First-principles data

## Sr6AlGaN6 in P-6
PET-OMat-S (machine-learned potential) results
K_0: 59 GPa

## niobium metal (Nb), (001) surface slab, ≈12-Å-thick layer
PBE results
a: 3.310 angstrom
mean distance to the closest neighbouring atom: 2.802 angstrom
height difference Δz between the highest and lowest atoms: 9.547 angstrom